First-principles data

At the rev-vdW-DF2 level, Cu4STe3 (P4mm) (on the lattice of Fe4STe3) shows an average DOS within approximately ±0.2 eV of the Fermi level of 0.548 states/eV per atom.
At the PBEsol level, intermetallic Ag$_4$Co (Ibam) (-0.75% strain applied along the [100] axis) shows an average DOS within approximately ±0.2 eV of the Fermi level of 0.722 states/eV per atom, a spin polarisation in the vicinity of the Fermi level of -58.53 %, a highest spin magnetic moment among all atomic sites of 1.655 Bohr magnetons, a strain energy E$_s$ of 0.127 meV/atom and a uniaxial stress (+ tensile, − compressive) of -0.372 GPa.
According to HSE06, intermetallic ScPd$_6$Pb$_2$ (P-62m) has an average DOS within approximately ±0.2 eV of the Fermi level of 0.184 states/eV per atom.
According to r2SCAN, intermetallic Au$_4$Cu$_3$Hg (I4/mmm) (keeping the Au$_4$Cu$_3$Zn lattice) has an average DOS within approximately ±0.2 eV of the Fermi level of 0.270 states/eV per atom.
At the MS2 level, GeSe (P63/mmc) shows an average DOS within approximately ±0.2 eV of the Fermi level of 0.138 states/eV per atom.
According to HISS, intermetallic Mo$_4$Cu$_3$ (Fmmm) (keeping the Mo$_4$Ag$_3$ lattice) has an average DOS within approximately ±0.2 eV of the Fermi level of 0.593 states/eV per atom.
At the r2SCAN+D3(BJ) level, 1T-PdSe$_2$ (relaxed from C2/m) shows an average DOS within approximately ±0.2 eV of the Fermi level of 0.382 states/eV per atom, a Fermi-surface average of v$_F$ of 5.448 10⁵ m/s and a ΔE relative to Pnnm of -38.62 meV/atom.
According to vdW-DF, Cd$_4$SnS$_2$Te$_3$ (I4mm) has an average DOS within approximately ±0.2 eV of the Fermi level of 0.189 states/eV per atom.